DFT results

Task: estimate the LDA result for monoclinic ordered CuGeSe1.5Te0.5 (Pm, monoclinic) (lattice parameters set to Sn2Ge2Se3Te values).
Answer: DOS near EF (about ±0.2 eV) 0.530 states/eV per atom

Task: estimate the PBEsol result for ReFe3N (Pm-3m).
Answer: DOS near EF (about ±0.2 eV) 1.430 states/eV per atom, DOS spin polarization near EF 47.78 % and maximum spin magnetic moment on a single atom 1.363 Bohr magnetons